First-principles data

Within r²SCAN + SOC, electrons in Y6NiBr10 in P-1 (remark: The undoped crystal's own electrons and holes change the coefficient by 10 μV/K or more up to 10¹⁸ per cm³ at 600 K and up to 10¹⁹ at 900 K, and the second set's often at heavier doping and lower temperature too. Those values hang on the gap, and on giving electrons and holes the same relaxation time. r2SCAN usually makes a gap too narrow. HSE06 gives these bands a gap of 0.86 eV) is found to have a Seebeck coefficient at 900 K (doping 1e+18 per cm³) of -268 μV/K, a Seebeck coefficient at 900 K (doping 1e+19 per cm³) of -334 μV/K, a Seebeck coefficient at 900 K (doping 1e+20 per cm³) of -302 μV/K and a Seebeck coefficient at 900 K (doping 1e+21 per cm³) of -118 μV/K. Within r²SCAN + SOC, p-type carriers in tetragonal yttrium oxyfluoride is found to have a Seebeck coefficient at 900 K (doping 1e+18 per cm³) of 871 μV/K, a Seebeck coefficient at 900 K (doping 1e+19 per cm³) of 672 μV/K, a Seebeck coefficient at 900 K (doping 1e+20 per cm³) of 474 μV/K and a Seebeck coefficient at 900 K (doping 1e+21 per cm³) of 275 μV/K. Within HSE06 + SOC, p-type carriers in SbAs₃Se₆ in P2₁/m is found to have a Seebeck coefficient at 900 K (doping 1e+18 per cm³) of 247 μV/K, a Seebeck coefficient at 900 K (doping 1e+19 per cm³) of 467 μV/K, a Seebeck coefficient at 900 K (doping 1e+20 per cm³) of 279 μV/K and a Seebeck coefficient at 900 K (doping 1e+21 per cm³) of 108 μV/K. Within r²SCAN + SOC, electron transport in AgInTeSe in I2₁2₁2₁ (remark: The undoped crystal's own electrons and holes change the coefficient by 10 μV/K or more up to 10¹⁸ per cm³ at 900 K, and the second set's often at heavier doping and lower temperature too. Those values hang on the gap, and on giving electrons and holes the same relaxation time. r2SCAN usually makes a gap too narrow. HSE06 gives these bands a gap of 0.81 eV) is found to have a Seebeck coefficient at 900 K (doping 1e+18 per cm³) of -194 μV/K and a Seebeck coefficient at 900 K (doping 1e+19 per cm³) of -148 μV/K.